DFT results

Crystal & Space group & Theory & Density [g cm⁻³] & Decomposition energy ΔE_d (compound minus competing phases) [meV per atom] \\
\hline
CaDyTiNbO₄N₂ & Pc, #7 & r²SCAN & 6.11 & 44 \\